DFT results

Within HSE06@PBE, Zr3Si3N8 [R3] (on the lattice of Zr3Ge3N8) is found to have a calculated bandgap energy of 3.01 eV.
zinc oxide [P4/mmm] (+2.4% biaxial strain in the (001) plane) was studied in HSE06 hybrid DFT (remark: doubtful: the step to a band edge, which was taken from another method's bands, may not hold here), where its calculated bandgap energy equals 1.05 eV. In the lab, unstrained ZnO (phase not stated) shows a band gap of 3.37 eV (intrinsic ZnO).